DFT results

compound & system & functional & remark & segregation energy at the most stable site, relative to a substitutional site in bulk TiN (negative = favorable segregation) [eV] \\
\hline
C substituting for N at the Σ5 (210)[001] symmetric tilt boundary in rocksalt TiN & 0.80 nm² per solute atom & GGA-PBEsol & not checked against measurements & -0.04 \\